Calculated properties

Calculations on orthorhombic InSc2YN4 (space group Cmmm) with revTPSS yield a computed band gap of 0.79 eV.

Calculations on monoclinic Sn2OF2 (space group C2/m) with mBEEF yield a computed band gap of 2.71 eV.